NaAgCrO3 in Fddd | PBE+U | formation energy: -1.54 eV/atom
monoclinic Ni4GeSi3 in Pm, no. 6, ε_biax = -3% in the (001) plane, all other strains zero | DFT (PBEsol) | mean distance to the nearest neighbour: 2.241 Å | shortest distance from Ge to its first shell of neighbours: 2.283 Å | longest distance from Ge to its first shell of neighbours: 2.621 Å
tetragonal LaSc2S4Br in P4/mmm, no. 123, [001]–[100] shear strain: +4.5% | DFT (PBEsol) (remark: doubtful) | mean electronic relative permittivity: 6.168 | long-wavelength refractive index (mean over directions): 2.484
trigonal Ga5AlP6 in P3m1, no. 156, (0001) biaxial strain, ε = -0.5% | DFT (PBE) | strain normal to the (0001) plane: 0.183 %